Computed values

Ti2SiC [P63/mmc] by GGA-PBEsol -> resistivity of a square wire of width 8 nm at 300 K 22.4 micro-ohm cm
orthorhombic BiLiTe2 [Pmn21] by r²SCAN+D4 -> V/N 32.9 A^3/atom
tetragonal CoCuSi4 [P4/mmm] by GGA-PBEsol -> net spin moment 0.00 μ_B/atom
orthorhombic B4TiV [Immm] by r²SCAN -> V/N 8.1 A^3/atom
SrAlSi3 [I4mm], wavelength: 300, thickness: 10 by GGA-PBEsol -> CIE 1976 colour parameter b* -2, C* 3, solar absorptivity of a planar surface 35 %, visible light transmission (VLT) at 10 nm film thickness 18 %, width of the hyperbolic energy window 0.84 eV, reflectance difference between polarizations at 300 nm 14 points
TlPaO4 [P4/nbm] by GGA-PBEsol -> ρ_calc 10.51 g/cm3
orthorhombic Pt2Ta [Immm] by phonons alone in r²SCAN, at 300 K -> mean free path of conduction electrons at 300 K with the r2SCAN meta-GGA 8.5 nm
orthorhombic Ag2BaGeSe4 [I222] by HSE -> calculated bandgap energy 0.92 eV [measured: band gap = 1.57 eV (orthorhombic)]
ThBi [Pm-3m] by r²SCAN -> ρ_calc 11.85 g/cm3, E_hull (compound itself excluded from the hull) 87 meV/atom, cohesive energy Ec 4.77 eV atom⁻¹, density of states at the Fermi level 0.52 per eV per atom
KBiTi2O6 [P4mm] by r²SCAN -> ρ_calc 5.74 g/cm3, cohesive energy Ec 5.61 eV atom⁻¹ [measured: K0.5Bi0.5TiO3 (alloy, tetragonal, P4mm): density = 5.77 g/cm³ (ceramic, 298 K, X-ray density, powder XRD Rietveld)]
trigonal F6Li2Ni [P-31m], temperature: 300 by Boltzmann equation in r²SCAN+U -> average κL (r2SCAN, 300 K) 3.14 W m-1 K-1
zircon-type LuPO4 [I41/amd], gap: HSE06, wavelength: 589, thickness: 500 by r²SCAN -> calculated Kane energy parameter of the lowest vertical band-to-band transition 0.00 eV
tetragonal CaGa2Zn2 [I4/mmm] by r²SCAN -> V/N 18.8 A^3/atom
LiPd3Al6 [P-3m1] by r²SCAN, for the best-conducting or the mean polarisation -> Epl of the lowest plasmon mode (best-conducting or average polarization) 2.55 eV
NaPbBiSe3 [Pm] by r²SCAN+rVV10 -> ρ_calc 6.85 g/cm3, cohesive energy Ec 3.26 eV atom⁻¹
monoclinic lead orthovanadate [P21/c] by r²SCAN+rVV10 -> net spin moment 0.00 μ_B/atom
cubic N4ScZr3 [Pm-3m] by r²SCAN -> lowest Drude plasma frequency in any crystal direction 7.64 eV, maximum plasma frequency over all directions 7.64 eV, RMS Fermi velocity vF,rms 9.97 10⁵ m/s, electron mean free path–resistivity product λρ_0 8.5 10⁻¹⁶ Ω m², ρ × λ (best axis) 8.5 10⁻¹⁶ Ω m², resistivity scaling figure of merit ρ0 × λ (worst axis) 8.5 10⁻¹⁶ Ω m²
monoclinic S2SnSr [Pm] by vdW-DF3-opt2 -> enthalpy of formation -1.42 eV atom⁻¹
triclinic CaCl4Hg [P-1] by r²SCAN+rVV10 -> ρ_calc 3.93 g/cm3, E_hull (compound itself excluded from the hull) 42 meV/atom, cohesive energy Ec 3.15 eV atom⁻¹
cubic CeKO6SbSr [F-43m] by r²SCAN+rVV10 -> ρ_calc 5.51 g/cm3, E_hull (compound itself excluded from the hull) 25 meV/atom, cohesive energy Ec 5.40 eV atom⁻¹
NaLiAu4 [F-43m] by r²SCAN -> calculated bandgap energy 0.00 eV
PbCuSeF [P4/nmm] by HSE06, on the structure from r²SCAN+rVV10, of the electrons alone, at long wavelengths -> refractive index from the HSE06 hybrid functional 2.877, birefringence at the HSE06 level 0.561
antiperovskite AlCY3 by r²SCAN -> enthalpy of formation -0.53 eV atom⁻¹
triclinic Ni11P5 [P1] by r²SCAN -> RMS Fermi velocity vF,rms 2.35 10⁵ m/s